Computed values

Formula; Space group; Case; Theory; Remark; Result
Au3Pd4; -; (001) thin film, ≈10-Å-thick layer, film plane {110} in the underlying cubic frame; PBEsol; -; density of states within about 0.2 eV of the Fermi level 1.220 states/eV per atom
In3Pd2PtY3; P31m; neutral V_Pd defect, 27 atoms/cell; HSE06; -; density of states within about 0.4 eV of the Fermi level 0.557 states/eV per atom
Ag7AuCu; P312; -; r²SCAN+D4; doubtful: it includes the strain energy of another functional's geometry; formation energy 0.01 eV/atom
HfRb4Te4 (110) surface; I-42m; 20.9 Å thin film; HSE06; -; ionization energy 4.63 eV